Computed values

FeRu<sub>3</sub>Ta<sub>4</sub> (I4/mmm, No. 139) / r2SCAN / magnetization: 0.22 T / DOS spin polarization at E<sub>F</sub>: 42 %